Computed values

crystal & symmetry & method & lowest optical phonon at the zone centre (negative if imaginary) [cm⁻¹] \\
\hline
Ti2Au2C & R-3m & PBEsol & 55.26 \\